Relaxed structures from a DFT study of these cases:
- Rh in place of one Si atom in the top plane of the Co/Si-terminated CoSi(100) surface
- Rh in place of one Si atom 0.6 Å below the Co/Si-terminated CoSi(100) surface
- Rh in place of one Si atom 3.0 Å below the Co/Si-terminated CoSi(100) surface
- Rh in place of one Si atom 4.4 Å below the Co/Si-terminated CoSi(100) surface

They can include metastable forms, forms that only their symmetry keeps from distorting, and reference structures, such as a clean host or a free molecule. Many lattices were held, and may come from another functional. Learned potentials proposed many of the starting structures, and made any amorphous part.

A slab (40 Co, 1 Rh and 39 Si atoms), relaxed in rev-vdW-DF2 with the first 24 atoms held:
80
Lattice="8.833 0 0 0 8.833 0 0 0 23.3" pbc="T T F"
Co 3.776 1.568 5.5
Co 8.193 1.568 5.5
Co 3.776 5.985 5.5
Co 8.193 5.985 5.5
Si 2.903 3.722 5.555
Si 7.319 3.722 5.555
Si 2.903 8.139 5.555
Si 7.319 8.139 5.555
Si 1.514 1.514 6.374
Si 5.93 1.514 6.374
Co 0.64 3.776 6.428
Co 5.056 3.776 6.428
Si 1.514 5.93 6.374
Si 5.93 5.93 6.374
Co 0.64 8.193 6.428
Co 5.056 8.193 6.428
Co 2.848 2.848 7.708
Co 7.265 2.848 7.708
Co 2.848 7.265 7.708
Co 7.265 7.265 7.708
Si 3.722 0.695 7.763
Si 8.139 0.695 7.763
Si 3.722 5.111 7.763
Si 8.139 5.111 7.763
Co 1.575 0.631 8.635
Co 5.992 0.633 8.632
Si 0.688 2.893 8.567
Si 5.104 2.893 8.565
Co 1.574 5.045 8.632
Co 5.994 5.048 8.632
Si 0.687 7.309 8.565
Si 5.104 7.308 8.563
Co 3.777 1.553 9.924
Co 8.194 1.557 9.921
Co 3.775 5.968 9.922
Co 8.197 5.972 9.923
Si 2.9 3.708 9.975
Si 7.323 3.71 9.973
Si 2.903 8.122 9.968
Si 7.32 8.126 9.972
Si 1.51 1.507 10.791
Si 5.929 1.505 10.785
Co 5.06 3.765 10.825
Si 1.515 5.912 10.785
Si 5.928 5.922 10.784
Co 0.641 8.18 10.841
Co 5.06 8.17 10.822
Co 0.639 3.752 10.851
Co 2.843 2.836 12.121
Co 7.259 2.841 12.123
Co 2.833 7.257 12.12
Co 7.249 7.251 12.123
Si 3.72 0.657 12.178
Si 8.132 0.683 12.186
Si 3.72 5.088 12.201
Si 8.134 5.076 12.196
Co 1.544 0.633 13.013
Co 5.997 0.633 13.004
Si 5.122 2.915 12.985
Co 1.572 5.055 13.007
Co 5.975 5.075 13.016
Si 0.677 7.283 12.978
Si 5.086 7.313 12.999
Si 0.738 2.853 13.069
Co 8.138 1.533 14.326
Co 3.838 1.571 14.252
Co 3.688 5.992 14.326
Co 8.124 5.968 14.312
Si 7.296 3.728 14.51
Si 7.261 8.118 14.541
Si 2.882 3.722 14.579
Si 2.857 8.188 14.573
Co 0.637 3.803 15.114
Co 5.103 3.79 15.123
Co 0.614 8.204 15.054
Co 5.072 8.208 15.106
Si 5.937 1.578 15.166
Si 1.447 6.012 15.154
Si 5.854 6.006 15.176
Rh 1.661 1.597 15.361

A slab (40 Co, 1 Rh and 39 Si atoms), relaxed in rev-vdW-DF2 with the first 24 atoms held:
80
Lattice="8.833 0 0 0 8.833 0 0 0 23.3" pbc="T T F"
Co 3.776 1.568 5.5
Co 8.193 1.568 5.5
Co 3.776 5.985 5.5
Co 8.193 5.985 5.5
Si 2.903 3.722 5.555
Si 7.319 3.722 5.555
Si 2.903 8.139 5.555
Si 7.319 8.139 5.555
Si 1.514 1.514 6.374
Si 5.93 1.514 6.374
Co 0.64 3.776 6.428
Co 5.056 3.776 6.428
Si 1.514 5.93 6.374
Si 5.93 5.93 6.374
Co 0.64 8.193 6.428
Co 5.056 8.193 6.428
Co 2.848 2.848 7.708
Co 7.265 2.848 7.708
Co 2.848 7.265 7.708
Co 7.265 7.265 7.708
Si 3.722 0.695 7.763
Si 8.139 0.695 7.763
Si 3.722 5.111 7.763
Si 8.139 5.111 7.763
Co 1.578 0.633 8.634
Co 5.992 0.633 8.635
Si 0.688 2.893 8.565
Si 5.105 2.894 8.567
Co 1.576 5.049 8.631
Co 5.99 5.046 8.635
Si 0.689 7.31 8.562
Si 5.104 7.307 8.566
Co 3.788 1.556 9.923
Co 8.193 1.557 9.921
Co 3.783 5.966 9.927
Co 8.189 5.971 9.911
Si 2.908 3.714 9.968
Si 7.316 3.707 9.981
Si 2.908 8.125 9.972
Si 7.321 8.127 9.968
Si 1.514 1.501 10.788
Si 5.932 1.502 10.796
Co 0.637 3.745 10.828
Co 5.059 3.764 10.849
Si 1.508 5.93 10.777
Si 5.932 5.916 10.794
Co 0.645 8.183 10.822
Co 5.062 8.173 10.83
Co 2.858 2.826 12.089
Co 7.25 2.828 12.138
Co 2.863 7.258 12.116
Co 7.265 7.263 12.114
Si 3.748 0.664 12.209
Si 8.152 0.674 12.188
Si 3.71 5.064 12.239
Si 8.136 5.096 12.173
Co 1.504 5.114 12.943
Co 1.603 0.633 13.016
Co 6.005 0.638 13.026
Si 0.738 2.903 13.022
Si 5.077 2.883 13.038
Co 6.012 5.04 13.021
Si 0.703 7.316 12.986
Si 5.135 7.299 12.996
Co 8.185 1.531 14.301
Co 3.808 5.992 14.323
Co 8.177 5.987 14.306
Co 3.801 1.441 14.379
Rh 2.861 3.695 14.537
Si 7.304 3.704 14.517
Si 7.359 8.138 14.538
Si 2.932 8.112 14.561
Co 0.575 3.773 15.132
Co 5.161 3.769 15.15
Si 1.541 5.939 15.135
Co 0.735 8.176 15.114
Co 5.155 8.167 15.116
Si 5.968 1.537 15.209
Si 1.521 1.581 15.189
Si 5.977 6.003 15.182

A slab (40 Co, 1 Rh and 39 Si atoms), relaxed in rev-vdW-DF2 with the first 24 atoms held:
80
Lattice="8.833 0 0 0 8.833 0 0 0 23.3" pbc="T T F"
Co 3.776 1.568 5.5
Co 8.193 1.568 5.5
Co 3.776 5.985 5.5
Co 8.193 5.985 5.5
Si 2.903 3.722 5.555
Si 7.319 3.722 5.555
Si 2.903 8.139 5.555
Si 7.319 8.139 5.555
Si 1.514 1.514 6.374
Si 5.93 1.514 6.374
Co 0.64 3.776 6.428
Co 5.056 3.776 6.428
Si 1.514 5.93 6.374
Si 5.93 5.93 6.374
Co 0.64 8.193 6.428
Co 5.056 8.193 6.428
Co 2.848 2.848 7.708
Co 7.265 2.848 7.708
Co 2.848 7.265 7.708
Co 7.265 7.265 7.708
Si 3.722 0.695 7.763
Si 8.139 0.695 7.763
Si 3.722 5.111 7.763
Si 8.139 5.111 7.763
Co 6.005 0.653 8.625
Si 0.69 2.891 8.581
Si 5.12 2.903 8.562
Co 1.57 5.049 8.625
Co 5.992 5.037 8.627
Si 0.696 7.32 8.578
Si 5.107 7.298 8.552
Co 1.584 0.627 8.656
Co 3.769 1.613 9.823
Co 8.212 1.568 9.939
Co 3.743 5.967 9.913
Co 8.184 5.969 9.913
Si 2.865 3.718 10.008
Si 7.294 3.696 9.985
Si 7.332 8.131 9.964
Si 2.935 8.183 10.076
Co 5.155 8.089 10.705
Si 5.825 1.467 10.845
Si 1.477 5.924 10.771
Si 5.915 5.916 10.774
Si 1.587 1.512 10.862
Co 0.614 3.78 10.86
Co 5.014 3.769 10.853
Co 0.627 8.203 10.857
Co 7.182 2.868 12.13
Co 2.728 7.168 12.142
Co 7.22 7.268 12.141
Rh 3.707 0.672 12.217
Si 8.124 0.73 12.191
Si 3.685 5.103 12.222
Si 8.08 5.119 12.196
Co 2.74 2.993 12.266
Si 5.019 7.445 12.945
Si 4.991 2.832 13.013
Co 5.926 5.087 13.015
Si 0.62 7.367 13.032
Co 6.091 0.688 13.085
Co 1.387 0.779 13.101
Si 0.583 2.972 13.057
Co 1.491 5.115 13.068
Co 8.072 6.033 14.318
Co 3.661 6.06 14.309
Co 8.048 1.653 14.376
Si 2.842 8.259 14.403
Co 3.551 1.696 14.531
Si 7.21 3.805 14.559
Si 7.258 8.189 14.568
Si 2.779 3.855 14.651
Co 5 3.863 15.099
Si 5.816 6.088 15.125
Co 5.018 8.291 15.086
Si 5.788 1.674 15.198
Co 0.557 3.88 15.173
Si 1.41 6.081 15.201
Co 0.617 8.265 15.153
Si 1.334 1.687 15.269

A slab (40 Co, 1 Rh and 39 Si atoms), relaxed in rev-vdW-DF2 with the first 24 atoms held:
80
Lattice="8.833 0 0 0 8.833 0 0 0 23.3" pbc="T T F"
Co 3.776 1.568 5.5
Co 8.193 1.568 5.5
Co 3.776 5.985 5.5
Co 8.193 5.985 5.5
Si 2.903 3.722 5.555
Si 7.319 3.722 5.555
Si 2.903 8.139 5.555
Si 7.319 8.139 5.555
Si 1.514 1.514 6.374
Si 5.93 1.514 6.374
Co 0.64 3.776 6.428
Co 5.056 3.776 6.428
Si 1.514 5.93 6.374
Si 5.93 5.93 6.374
Co 0.64 8.193 6.428
Co 5.056 8.193 6.428
Co 2.848 2.848 7.708
Co 7.265 2.848 7.708
Co 2.848 7.265 7.708
Co 7.265 7.265 7.708
Si 3.722 0.695 7.763
Si 8.139 0.695 7.763
Si 3.722 5.111 7.763
Si 8.139 5.111 7.763
Co 5.958 0.601 8.511
Co 1.574 0.619 8.618
Si 0.706 2.939 8.564
Co 6.015 5.036 8.648
Co 1.573 5.083 8.639
Si 0.672 7.326 8.575
Si 5.112 7.294 8.554
Si 5.136 2.854 8.659
Co 3.652 1.543 9.891
Co 8.327 1.589 9.874
Co 3.764 5.994 9.903
Co 8.186 6.028 9.933
Si 2.901 3.739 9.973
Si 2.884 8.134 9.985
Si 7.277 8.249 10.014
Si 7.288 3.65 10.056
Si 1.541 1.538 10.814
Rh 5.982 1.584 10.837
Co 0.664 3.819 10.842
Si 1.512 5.969 10.804
Si 5.963 5.97 10.793
Co 5.034 8.083 10.794
Co 5.014 3.922 10.863
Co 0.633 8.225 10.867
Si 3.854 0.745 12.144
Co 2.879 2.89 12.142
Co 2.864 7.297 12.144
Si 8.094 0.789 12.182
Si 3.748 5.155 12.239
Si 8.195 5.181 12.232
Co 7.281 7.312 12.158
Co 7.421 3.03 12.318
Si 5.205 2.905 12.947
Co 1.656 0.707 13.02
Si 0.764 2.964 13.045
Si 0.717 7.4 13.034
Si 5.129 7.361 13.03
Co 1.617 5.144 13.052
Co 6.026 5.142 13.062
Co 6.05 0.633 13.19
Co 3.796 1.621 14.303
Co 8.214 1.614 14.372
Co 3.772 6.034 14.353
Co 8.195 6.061 14.366
Si 2.959 3.779 14.525
Si 2.951 8.215 14.539
Si 7.386 3.808 14.585
Si 7.372 8.213 14.628
Co 5.149 3.831 15.108
Co 0.747 8.282 15.146
Si 1.545 1.654 15.182
Si 5.937 1.657 15.242
Co 0.76 3.864 15.163
Si 1.528 6.084 15.198
Si 5.932 6.055 15.208
Co 5.126 8.248 15.18
